We ran r2SCAN meta-GGA on intermetallic TiPt2Cd (space group Pmma) and found that its theoretical VBM–CBM gap is 0.00 eV.

When a Sr2Ni2GeP(201) slab (space group P2_1) (spin-paired calculation) is calculated with r2SCAN meta-GGA, the surface energy per unit area is 1.03 J/m^2.

When a technetium mononitride(310) slab (space group Pm-3m) is calculated with r2SCAN meta-GGA, the workfunction is 4.47 eV.

We ran PET-MAD corrected by r2SCAN, by classical dynamics on the lanthanum bismuth magnesium oxide LaBiMg6O9 (space group P-1) (element: O, temperature: 1200, vacancies: 2) and found that its log₁₀ D*(O) (value or upper bound, 1200 K, 2% O vacancies, MD with a DFT-corrected MLIP) is -6.56 cm²/s and its log₁₀ σ_O (ionic, 1200 K, 2% of O sites vacant, MD with DFT-corrected potential, value or upper limit) is -1.02 S/cm.

We ran r2SCAN meta-GGA on KAcONH (space group R3m) and found that its net spin moment is 0.00 Bohr magnetons per atom.

When an intermetallic AcPd4Au(001) slab (space group Cmmm) is calculated with RPBE, the RPBE adsorption energy of OH is -0.46 eV.

We ran r2SCAN meta-GGA on an intermetallic Ni6IrZn3Ga2(001) slab (space group P1) (remark: on the NiIrZn2 side of (001), C next to Ir, H to Ir and Ni) and found that its E_ads(dissociated CH4, adjacent fragments, r2SCAN) is -0.16 eV.

When the (0001) surface of TlNi2GeO3(AsO4) (space group P-3) is calculated with r2SCAN+U+rVV10, the surface energy per unit area is 0.19 J/m^2.